Compound; Symmetry; Case; Functional; Remark; Result
amorphous In-Zn oxide (In:Zn = 1:1); -; "In atom (bonded to 5 O; to 6 O without the defect; 2.31 Å from the defect) at an O vacancy (charge 0; the missing O was bonded to 3 In; nearest metals In at 2.0 Å, In at 2.3 Å, In at 2.6 Å, Zn at 3.2 Å and Zn at 3.3 Å)"; r2SCAN meta-GGA; "such values missed their lab check, which had only other elements; a learned potential made the glass; it may ionize in a larger cell"; "quadrupole coupling C_Q of ¹¹⁵In 233 MHz; field-gradient asymmetry η 0.78"
tetragonal BaTiO3; -; Rh replacing Ba; r2SCAN meta-GGA; the perfect host is probably unstable at 0 K; "distance from the Rh atom to its nearest neighbour, O (charge 0) 2.00 Å; displacement of the Rh atom from the lattice site (charge 0) 1.38 Å; distance from the Rh atom to its nearest neighbour, O (charge -1) 2.07 Å; displacement of the Rh atom from the lattice site (charge -1) 1.64 Å"
amorphous multicomponent oxide with In, Ga and Zn cations in a mole ratio of 2:1:2; -; "O atom (bonded to 1 Ga and 2 Zn; to 1 Ga and 3 Zn without the defect; 3.22 Å from the defect) at an O vacancy holding two H (charge +2; as one H on metal and a hydroxyl; the missing O was bonded to 1 In, 1 Ga and 1 Zn; nearest metals Ga at 1.7 Å, In at 2.3 Å, Zn at 2.4 Å, In at 3.3 Å and Zn at 3.4 Å)"; LAK on r2SCAN geometries; "such values missed their lab check; a learned potential made the glass"; quadrupole coupling C_Q of ¹⁷O -4.12 MHz
near-interface O interstitial in the m-HfO2(001)/a-SiO2 stack; -; 2.2 Å into the monoclinic HfO2 from interface 1, bonded to 2 Hf + 1 O at charge +2, bonded to 2 Hf + 1 Si at charge -2, Fermi level at the VBM of monoclinic HfO2, against O2 molecules; HISS; "one site in one model; the defect moves or rebonds away from this site; not converged with the cell's size; its depth differs with its charge; not checked against measurements"; "formation energy (charge -1) 4.51 eV; formation energy (charge -2) 6.60 eV"
monoclinic HfO2; P2_1/c; S–Nb defect pair (S_O–Nb_Hf), charge 0, spin 1/2, on the O site with 3 Hf at a mean 2.08 Å, about C1 symmetry, nucleus: Hf with 6 O at 2.04 to 2.34 Å and 1 S at 2.38 Å, 4.41 Å from the atom with the most spin; PBEsol on HSE06 geometries; "hardly checked against measurements for such a metal; the isotropic part lacks core polarization"; "isotropic ¹⁷⁷Hf hyperfine coupling a 20.7 MHz; axial ¹⁷⁷Hf hyperfine coupling b (A∥ = a + 2b) 1.28 MHz"
W substituting for Hf near the interface of amorphous HfO2 on single-layer WSe2; -; 1.8 Å into the amorphous HfO2 from interface 1, at a site bonded to 5 O; HSE06+D3(BJ); "one site in one model; this method missed its lab check"; isotropic W-183 hyperfine coupling of the atom with the most spin (charge state -1) 100.5 MHz
WC; P-6m2; interstitial B, under 1 bar each of B2H6 and H2, if no compound forms; r2SCAN meta-GGA; not checked against measurements; log10 of the solubility in B atoms per host atom (100 °C) -5.8
6-cation-layer unsupported (101) slab of anatase TiO2 (space group I41/amd); -; 2×1 cell, bare, doped with 1 Be for Ti and 1 O vacancy per 39 Å² cell, dopants in the second cation layer; PBEsol on r2SCAN+rVV10 geometries; not checked against measurements; "solution energy (taking up wurtzite BeO and giving off rutile TiO2) 2.001 eV per Be; change on doping in the vacuum-level step (face near the dopants minus far face) 0.52 eV"
SiH3 adsorbed on the Ru(10-15) surface with 1.8 preadsorbed acetylacetonate ligands per nm²; -; 1.69 nm² cell, acac: acetylacetonate; r2SCAN+rVV10//rev-vdW-DF2; the same calculation in rev-vdW-DF2 missed its lab check on clean surfaces; formation energy (against SiH4(g) and H2(g)) -3.22 eV
the reaction CNH2* → CNH* + H* on Pt(111); -; -; harmonic transition-state theory on rev-vdW-DF2; this method missed its lab check on barriers; "log10 of the forward rate constant in s⁻¹ (200 °C) -1.0; log10 of the forward rate constant in s⁻¹ (300 °C) 1.3; log10 of the forward rate constant in s⁻¹ (400 °C) 2.9; log10 of the backward rate constant in s⁻¹ (300 °C, per site at unit coverages) 4.7"
ZnO; -; S–N defect pair (S_O–N_O), charge +2, C1 symmetry, local vibrational mode: the highest of 4, shared by the defect's S and N; r2SCAN meta-GGA; -; "share of the mode's kinetic energy (on the defect's N) 0.71; share of the mode's kinetic energy (on the defect's S) 0.28; angle of the motion from the c axis (for the defect's N) 88 degrees"
reaction Ni(Cp)* + H* → Ni* + CpH* on Al-terminated NiAl(100); -; -; harmonic transition-state theory on rev-vdW-DF2; "this method missed its lab check on barriers; the saddle is only one stage's, and another may be higher; DFT didn't follow the whole path"; "log10 of the forward rate constant in s⁻¹ (200 °C, per site at unit coverages) -4.8; log10 of the forward rate constant in s⁻¹ (300 °C, per site at unit coverages) -2.2; log10 of the forward rate constant in s⁻¹ (400 °C, per site at unit coverages) -0.3; log10 of the backward rate constant in s⁻¹ (300 °C, per site at unit coverages) 1.0"
α-cristobalite SiO2(101) surface with 4.9 single silanol groups/nm²; -; reaction O-H* + SiHMe3 → O-SiMe3* + H2 (first ligand exchange), 1.63 nm² cell; transition-state theory on RPBE//r2SCAN+rVV10; r2SCAN+rVV10 missed its lab check on barriers; "log10 of the rate of crossing the barrier in s⁻¹ (from the gas at 1 Torr, per free site, 100 °C) -24.8; log10 of the rate of crossing the barrier in s⁻¹ (from the gas at 1 Torr, per free site, 200 °C) -19.3; log10 of the rate of crossing the barrier in s⁻¹ (from the gas at 1 Torr, per free site, 300 °C) -15.7; log10 of the rate of crossing the barrier in s⁻¹ (from the gas at 1 Torr, per free site, 400 °C) -13.2"
CH3CH2CH2* → CH3CHCH2* + H* on the Al-terminated Ni2Al3(10-11) surface; -; -; rev-vdW-DF2; not checked against measurements; reaction energy (each species adsorbed separately) -0.19 eV
GaN; -; Sc–Mn defect pair (Sc_Ga–Mn_Ga), charge +1, spin 3/2, about Cs symmetry, nucleus: Ga with 4 N at 1.93 to 2.01 Å, 3.2 Å from the atom with the most spin, mean of 2 alike; r2SCAN on HSE06 geometries; "the isotropic part lacks core polarization; in a test radical the isotropic part was over 25% off the all-electron value"; "isotropic ⁶⁹Ga hyperfine coupling a 22.0 MHz; axial ⁶⁹Ga hyperfine coupling b (A∥ = a + 2b) 1.12 MHz"
the aqueous cleavage of the Si-O bond of Si(OSiH3)3-OH (a cluster model of SiO2) by OH⁻ with N(CH3)4⁺; -; 3 further explicit waters, etchant at 1 mol/L, its parts already together, associative path; B3LYP-D4/C-PCM; this method missed its lab check; Gibbs energy rise at 25 °C (between the two points that set ωB97M-V's barrier) 83.3 kJ/mol
surface step SiH2OC(CF3)(CHC(CF3)(O))* → SiHOC(CF3)(CHC(CF3)(O))* + H* on the Ir(100) surface; -; -; RPBE//rev-vdW-DF2; not checked against measurements; reaction energy (each species adsorbed separately) -1.27 eV
the gas-phase dissociative ionization e⁻ + Ta(NtBu)Br → TaBr⁺ + NtBu + 2 e⁻; -; -; CCSD(T)//ωB97X-D3(BJ); "not checked against measurements; a ground state's spin is unsure"; thermochemical threshold energy at 0 K 13.57 eV
ScAl; Pm-3m; Os replacing Sc, rich limits set by the pure elements or spontaneous vacancies, ignoring other compounds; r2SCAN meta-GGA; not checked against measurements; "solution energy (Sc-rich, Os from bulk Os) 1.08 eV; solution energy (Al-rich, Os from bulk Os) 0.09 eV"
P21/c HfO2 with 6.25% of the cations replaced by Nd, charge-balanced by O vacancies at 1.56% site concentration; -; clamped to the polar phase's (001) plane at 0% biaxial strain, in its own lowest orientation, one quasi-random Hf30Nd2O63 cell; DFT-LDA; not checked against measurements; "shortest edge of the pseudocubic cell 5.000 Å; middle edge of the pseudocubic cell 5.206 Å; longest edge of the pseudocubic cell 5.224 Å"
a-Si3N4 (NH2 areal density = 4.3 nm⁻², NH areal density = 4.3 nm⁻²); -; "etch step (*N)2Si(OH)2 + H2O(g) + H2O(g) → (*N)Si(OH)3 + *NH + H2O(g) (H2O breaking the Si-N back bond, with a second H2O as the proton's relay; once the site has reacted with 1 H2O), at the Si that starts bonded to O at 1.63, O at 1.66, N at 1.75 and N at 1.79 Å, whose 1.75 Å bond breaks, 1.16 nm² cell"; r2SCAN+rVV10; "its edge-sharing tetrahedra may be unusually reactive; one patch of a glass that a learned potential made; one site of one small amorphous model; the surface is metastable, as it has a lower form"; zero-point correction to the reaction energy (from the separated reactants to the separated products) 0.16 eV
BF3 on the fluorinated anatase TiO2(101) surface, terminal F 5.2 nm⁻², bridging F 5.2 nm⁻²; -; coverage 0.86 per nm², intact; r2SCAN+rVV10; not checked against measurements; adsorption energy (negative if bound) -0.30 eV
amorphous Si2N2O surface carrying 1.7 NH2, 3.4 OH and 3.4 NH per nm², with 5.1 HCl per nm² adsorbed; -; removal of one surface atom as NH3(g), 1.18 nm² cell; HSE06//r2SCAN+rVV10; "not checked against measurements; a rebuilt layer, which a real surface needn't reach; an upper bound; one patch of a glass that a learned potential made; the starting surface has a lower form"; removal energy (at the easiest site found, with any ligands taken from the surface) 1.63 eV
Co(CH2CHCH2)(CO)3* → Co(CH2CHCH2)(CO)2* + CO* on Co(0001); -; -; rev-vdW-DF2; "this method missed its lab check; a ligand is bound by another atom than usual; it probably has a faster way to split; the saddle is mainly another motion than the bond's breaking"; activation barrier from the adsorbed reactant 0.16 eV